Calculated properties

crystal & space group & theory & n(Ba 5p) per atom summed over filled states & occupied Ba 5p band centre relative to E$_{F}$ [eV] & n(Pt 5d) per atom summed over filled states & occupied Pt 5d band centre relative to E$_{F}$ [eV] & n(In 5s) per atom summed over filled states & occupied In 5s band centre relative to E$_{F}$ [eV] \\
\hline
Ba2Pt4InSb3 & P-4m2 & DFT-r2SCAN & 6.0 & -13.47 & 9.2 & -3.32 & 1.4 & -5.73 \\